monoclinic ZrO2 (P21/c, #14), complex of a nitrogen substitutional on oxygen and a carbon substitutional on oxygen, charge +1, at a 3-fold site of O, C1 symmetry, atom: the defect's N, with 1 C and 3 Zr as neighbours / r²SCAN / single-atom (Einstein) wavenumber (stiffest axis, with all other atoms held) 1023 cm-1 / single-atom (Einstein) wavenumber (middle axis, with all other atoms held) 537 cm-1 / single-atom (Einstein) wavenumber (softest axis, with all other atoms held) 380 cm-1
AlN, complex of an yttrium substitutional on aluminum and a silicon substitutional on aluminum, charge 0, C1 symmetry, atom: the defect's Si, with 4 N as neighbours / RPBE at r2SCAN's lattice / single-atom (Einstein) wavenumber (stiffest axis, with all other atoms held) 554 cm-1
3C-SiC (F-43m, #216), complex of a nitrogen substitutional on carbon and a boron substitutional on silicon, 3C polytype, charge 0, C3v symmetry, atom: the defect's B, with 3 C as neighbours / r²SCAN / single-atom (Einstein) wavenumber (stiffest axis, with all other atoms held) 731 cm-1 / single-atom (Einstein) wavenumber (middle axis, with all other atoms held) 729 cm-1 / single-atom (Einstein) wavenumber (softest axis, with all other atoms held) 508 cm-1
theta-Al2O3 (C2/m, #12), complex of an oxygen vacancy defect and a silicon substitutional on aluminum, charge +1, at a 3-fold site of O, C1 symmetry, atom: the defect's Si, with 3 O as neighbours / RPBE at r2SCAN's lattice / single-atom (Einstein) wavenumber (stiffest axis, with all other atoms held) 555 cm-1
zinc-blende Si0.5Ge0.5, sulfur substitutional on silicon, an ordered alloy, charge +1, Td symmetry, atom: the defect's S, with 4 Ge as neighbours / HSE06 at r2SCAN's lattice (remark: the cell may be too small) / single-atom (Einstein) wavenumber (stiffest axis, with all other atoms held, 64-site cell, one k-point) 216 cm-1
low quartz (SiO2), complex of a tin substitutional on silicon and a phosphorus substitutional on silicon, charge 0, C1 symmetry, atom: the defect's P, with 4 O as neighbours / r²SCAN / single-atom (Einstein) wavenumber (stiffest axis, with all other atoms held) 814 cm-1 / single-atom (Einstein) wavenumber (middle axis, with all other atoms held) 736 cm-1 / single-atom (Einstein) wavenumber (softest axis, with all other atoms held) 720 cm-1
Ge, complex of a substitutional sulfur dopant and a substitutional phosphorus dopant, at the measured lattice, charge +1, C3v symmetry, atom: the defect's P, with 3 Ge as neighbours / r²SCAN / single-atom (Einstein) wavenumber (stiffest axis, with all other atoms held) 317 cm-1 / single-atom (Einstein) wavenumber (middle axis, with all other atoms held) 317 cm-1 / single-atom (Einstein) wavenumber (softest axis, with all other atoms held) 239 cm-1